orthorhombic HfGeTi$_2$O$_8$ (#25), (001) plane strained biaxially by -3%, remaining dimensions unchanged | SCAN | electron effective mass m*: 3.21 m0
trigonal GeTiO$_4$ (#149), (0001) plane strained biaxially by +0.5% | r2SCAN | electron effective mass m*: 1.94 m0
rhombohedral Al$_8$P$_3$As$_5$ (#160) | RPBE | electron effective mass m*: 0.36 m0
monoclinic GeSiS$_2$Se$_2$ (#5), +1% [001] uniaxial strain | mBJ | electron effective mass m*: 0.58 m0